Calculated properties

CuCrSnSe4 (Imma) by r2SCAN → volume 22.1 Å³/atom
Cd5Se4Te (I-4) by bond-order (force field) → volume 28.7 Å³/atom
MoCrAsP3 (Cm) by r²SCAN+rVV10 → volume 14.2 Å³/atom
Rh3Al (I4/mmm) by PET-MAD-S 1.6 (machine-learned potential) → volume 13.6 Å³/atom